DFT results

compound & symmetry & functional & result \\
\hline
TiSr$_3$Ge$_2$O$_9$ & P$\bar{3}$m1 & DFT (r2SCAN) & average net Bader charge per Sr atom 1.62 e; average net Bader charge per Ti atom 2.33 e; average net Bader charge per Ge atom 2.56 e; average net Bader charge per O atom -1.37 e \\
D019 Co$_3$Ti & - & DFT (r2SCAN) & E$_{form}$ -0.11 eV per atom \\
C5H4O3N2 & Cmc21 & r2SCAN+rVV10 & number of 2p electrons per carbon atom in filled states 2.3; occupied C 2p band centre relative to the VBM -5.87 eV; number of 1s electrons per hydrogen atom in filled states 0.6; occupied H 1s band centre relative to the VBM -6.91 eV; number of 2p electrons per oxygen atom in filled states 4.6; occupied O 2p band centre relative to the VBM -2.99 eV \\
Sc3Ni2Ag3 & P-62m & DFT (r2SCAN) & E$_{form}$ -0.34 eV per atom \\